Calculated properties

bare Ir(111), surface Ir atom (bonded to H and 9 Ir; 0.1 Å above the adsorbate-free surface's top heavy atom) beside the adsorbed product of the step NH3 → NH2* + H* (NH3 dissociates at a bond to H), coverage 0.98 per nm² by r2SCAN+rVV10 (remark: the product may have lower forms) => bond length Ir-H 1.59 Å, shortest bond length Ir-Ir 2.71 Å, longest bond length Ir-Ir 2.74 Å